Q: What does HISS give for Pd3In (Pm-3m)?
A: The DOS near EF (about ±0.4 eV) is 0.412 states/eV per atom.

Task: estimate the HSE06 hybrid DFT result for a Mg(Sn) center in SnGa₂Ca (Pnma) (substituted fraction x = 1/8).
Answer: DOS near EF (about ±0.4 eV) 0.212 states/eV per atom

Task: estimate the HISS result for an Al(Si) center (7-fold site) in AuPd₂Si₄ (R3̄m) (substituted fraction x = 1/28).
Answer: DOS near EF (about ±0.4 eV) 0.249 states/eV per atom

Task: estimate the AM05 result for NbYN₂ (Pnma).
Answer: DOS near EF (about ±0.4 eV) 0.270 states/eV per atom